Computed values

r2SCAN+rVV10 run on In monomer at a close-packed step on Ta(110) (remark: this method missed its lab check on barriers; the slab's magnetism may be an artefact) finished: hopping barrier along the step's foot = 0.256 eV
DFT (PBEsol) run on a single Ti adatom at a B step (with a triangular microfacet) of Mg(0001) (remark: the same calculation in r2SCAN+rVV10 missed its lab check on barriers; the adatom is metastable, as it's lower once it enters or rearranges the surface) finished: hopping barrier along the step's foot = 0.102 eV